compound  space group  case  functional  energy of substitution [eV]
Ru2PtCuAl2  P4/mmm  Pd substituting for Pt, 1 in 4  hybrid DFT (HSE06)  0.15